DFT results

LDA gives a neutral silver-site vacancy (next to 7 Ag, 2 Au and 3 Pd) in PdAuAg$_{4}$ (C2/m) (relative to the pure elements, supercell of 36 atoms) (remark: doubtful: it includes the strain energy of another functional's geometry) a ΔE$_{f}$ of 1.60 eV.
HSE06 predicts that CoPSe (cobalt phosphoselenide) (Pbca) has a calculated lowest direct bandgap of 1.783 eV.
HSE06 predicts that GaAl$_{2}$BP$_{4}$ (Amm2) has a calculated maximum gap around the Fermi energy of 1.637 eV and a calculated HOMO-LUMO gap of 1.637 eV.
PBEsol predicts that Y$_{3}$N$_{2}$ (R$\bar{3}$m) has a mean atomic volume of 18.0 Å³ per atom.
r²SCAN+rVV10 gives indium-site lead in Ba$_{2}$In$_{2}$O$_{5}$ (barium indate) (C2/m) (1 of 8 replaced) a total spin magnetic moment of the cell of 1 Bohr magnetons and a largest on-site spin moment of 0.242 Bohr magnetons.
PBEsol predicts that chlorine-site bromine in Cs$_{2}$NaFeCl$_{6}$ (cesium sodium iron chloride) (I4/mmm) (1 of 18 replaced) has a total spin magnetic moment of the cell of 15 Bohr magnetons and a largest on-site spin moment of 3.899 Bohr magnetons.
PBEsol predicts that a (11$\bar{2}$0)-oriented surface of Cr$_{4}$AuGeC$_{2}$ (P$\bar{6}$m2) (5.8 Å thick layer) has a magnetic moment of 0.55 μB per atom.
LDA predicts that strontium-site potassium in cubic perovskite cesium strontium fluoride (1 of 8 replaced) (remark: doubtful: it includes the strain energy of another functional's geometry) has an energy of substitution of 7.06 eV.
r²SCAN+D3(BJ) gives a neutral sulfur antisite on the selenium site (site 3 of 3) in ZrPtSSe$_{3}$ (Pm) (relative to the pure elements, supercell of 24 atoms) a ΔE$_{f}$ of -0.37 eV.
r2SCAN predicts that LiNbOsSn (F$\bar{4}$3m) has a directionally averaged hole effective mass (harmonic mean) of 0.479 m_e.
PBEsol predicts that Zr$_{2}$AuAg (I4/mmm) has an elastic stiffness constant C$_{13}$ of 122.5 GPa, an elastic stiffness constant C$_{33}$ of 195.4 GPa, an elastic stiffness constant C$_{44}$ of 77.02 GPa, a Poisson's ratio (Hill) of 0.369, a v$_{L}$ (polycrystal) of 4.088 km s⁻¹ and a polycrystalline transverse sound velocity of 1.861 km s⁻¹.
r2SCAN gives a (001)-oriented surface of V$_{2}$Rh$_{3}$ (Immm) (6.9 Å thick layer) a work function φ of 4.12 eV.